Calculated properties

formula  space group  system  theory  remark  computed bandgap energy [eV]  expt.
Ge$_{5}$Si$_{7}$  P3m1  uniaxial strain ∥ [1-100]: -2%  PBEsol  -  0.00  -
Co$_{2}$OS  P-6m2  under 10 GPa pressure  PBEsol  -  0.00  -
Sc$_{2}$Ge$_{2}$Te$_{5}$  P-3m1  -  GW (G₀W₀@PBE)  -  1.03  -
La$_{2}$Sn$_{2}$O$_{7}$  Fd-3m  -  HSE06@PBE  -  4.41  band gap = 4.3 eV (pyrochlore)
IrCo$_{2}$PdSi$_{8}$  P4/mmm  -  PBEsol  -  0.00  -
Cd2Hg3SeTe4  Imm2  -  r2SCAN  -  0.00  -
SnSi3C4  P-43m  -0.5% uniaxial strain along [111]  PBE0@PBE  doubtful: the k-points may have missed a band edge, or a crossing of bands  3.13  -
WSe$_{3}$  P4/ncc  (001) plane strained biaxially by -2%  HSE06  -  0.66  -
Ga$_{6}$PAs$_{5}$  Cm  (001) plane strained biaxially by -1.5%  PBEsol  -  0.47  -
SnCd$_{2}$F$_{6}$  Cmmm  -  PBEsol  -  2.00  -
Na2TiMoO6  #146  -  LDA (VWN)  -  1.95  -
Na$_{4}$MgTe$_{2}$Cl$_{2}$  I4/mmm  -  HSE06  doubtful: the step to a band edge, which was taken from another method's bands, may not hold here  1.43  -